First-principles data

## AuGeSb (space group P3m1), on the lattice of AuGeAs
DFT (PBEsol) results
remark: without LO-TO splitting
top zone-centre optical mode: 198 cm⁻¹

## Ag2GeS4Sr (space group I222)
PET-OMat-S (machine-learned potential) results
Hill-averaged shear modulus G_H: 15.14 GPa
Hill Young's modulus E_H: 40.25 GPa
Poisson's ratio from the Hill-averaged bulk and shear moduli: 0.329
polycrystalline P-wave velocity: 3.632 km s⁻¹
S-wave velocity of the polycrystalline material: 1.833 km s⁻¹
Debye temperature derived from elastic moduli: 214.5 K

## Ge3Si3Sn2 (space group Cmm2)
HSE06 hybrid DFT results
remark: doubtful
computed minimum direct band gap: 0.667 eV

## Mg2N2Zr (space group P-3m1)
SG4 results
N(E) within ~0.2 eV of E_F: 0.249 states/eV per atom